Computed values

When InKCl3 (space group #146) (+1% biaxial strain in the (0001) plane) is calculated with r2SCAN, the a-axis length is 7.648 Å, the c lattice constant is 18.81 Å, the mass density is 2.721 g/cm3, the mean nearest-neighbor separation is 2.713 Å, the d_min(Cl–first shell) is 2.526 Å and the maximum first-shell bond length around chlorine is 2.566 Å.
When Al2GaLa2Ge (space group #187) is calculated with r2SCAN, the a-axis length is 4.319 Å, the c lattice constant is 8.960 Å, the mass density is 5.439 g/cm3 and the mean nearest-neighbor separation is 2.779 Å.
When ordered Ga0.5Al0.5P (space group #166) (+1% biaxial strain in the (0001) plane) is calculated with PBEsol, the a-axis length is 3.875 Å, the c lattice constant is 38.56 Å, the mass density is 3.152 g/cm3, the mean nearest-neighbor separation is 2.304 Å, the d_min(Al–first shell) is 2.394 Å and the maximum first-shell bond length around aluminum is 2.592 Å.
We ran r2SCAN on VTaB4 (space group #71) and found that its a-axis length is 3.043 Å, its lattice parameter b is 5.267 Å, its c lattice constant is 6.380 Å, its mass density is 8.938 g/cm3 and its mean nearest-neighbor separation is 1.955 Å.
When Lu2AsBi (space group #166) (+2.4% biaxial strain in the (0001) plane) is calculated with r2SCAN, the a-axis length is 4.269 Å, the c lattice constant is 20.41 Å, the mass density is 9.800 g/cm3, the mean nearest-neighbor separation is 2.954 Å, the d_min(As–first shell) is 2.910 Å and the maximum first-shell bond length around arsenic is 2.910 Å.
When Ga2Cu4Pt5Ni (space group #12) is calculated with r2SCAN, the a-axis length is 7.883 Å, the lattice parameter b is 6.998 Å, the c lattice constant is 6.152 Å, the mass density is 14.74 g/cm3, the mean nearest-neighbor separation is 2.597 Å and the β (conventional cell) is 108.6 deg.
When PtTiS2Se2 (space group #164) is calculated with r²SCAN+D3(BJ), the a-axis length is 3.538 Å, the c lattice constant is 11.24 Å, the mass density is 6.336 g/cm3, the mean nearest-neighbor separation is 2.466 Å, the d_min(Se–first shell) is 2.546 Å and the maximum first-shell bond length around selenium is 2.546 Å.
When BaSrCa2Sn2 (space group Pmn21) is calculated with HSE06, the a-axis length is 5.244 Å, the lattice parameter b is 8.684 Å, the c lattice constant is 9.706 Å, the mass density is 4.077 g/cm3 and the mean nearest-neighbor separation is 3.342 Å.